{"formula": "SrCaNI", "sg": "P63mc, No. 186", "xc": "DD-PBE0", "computed minimum direct band gap [eV]": 3.362}
{"formula": "ordered LiNbSe1.5S0.5", "sg": "P3m1, No. 156", "xc": "r2SCAN meta-GGA", "c13 [GPa]": 34.71, "c33 [GPa]": 119.0, "c44 [GPa]": 44.57, "νH": 0.217, "longitudinal wave velocity of the polycrystalline aggregate [km/s]": 5.144, "transverse elastic wave velocity in the polycrystal [km/s]": 3.092}
{"formula": "ZrTiVN3", "sg": "P3m1", "case": "-4.5% biaxial strain in the (11-20) plane, other dimensions held", "xc": "r2SCAN meta-GGA", "average nearest-neighbor distance ⟨dNN⟩ [angstrom]": 2.037, "minimum first-shell distance around Zr [angstrom]": 2.147, "maximum distance from Zr to its first-shell neighbors [angstrom]": 2.204}
{"formula": "Fe2NiIrGe8 (iron nickel iridium germanide)", "sg": "Immm, No. 71", "xc": "DFT (PBEsol)", "V/N [Å³ per atom]": 17.3}